{"compound": "low-density amorphous structure of InGaZnO4 at 4.75 grams per cubic centimetre", "system": "O atom (of a hydroxyl; neighbours Zn at 2.02 Å (which has 4 O), Zn at 2.12 Å (4 O), In at 2.15 Å (5 O); H at 0.978 Å; 0.98 Å from the defect) at interstitial H (charge +1; as a hydroxyl; nearest metals Zn at 2.3 Å, Zn at 2.4 Å, In at 2.6 Å, Zn at 2.7 Å and Ga at 2.9 Å)", "method": "r²SCAN with half a core hole", "remark": "such values missed their lab check; a learned potential made the glass", "oxygen K-edge absorption threshold shift ΔE relative to the same atom in the absence of the defect [eV]": 2.52, "O K-edge absorption centroid shift relative to the same atom without the defect [eV]": 1.51}
{"compound": "alpha-quartz SiO2", "space_group": "P3221", "system": "Al on Si's site next to a vacancy of O, charge -1, atom: O with 1 Si at 1.58 Å and 1 Al at 1.74 Å, 1.7 Å from the defect", "method": "PBEsol ΔSCF on r²SCAN geometries", "remark": "such values missed their lab check", "ΔE_B(O 1s) relative to the perfect crystal [eV]": -2.35}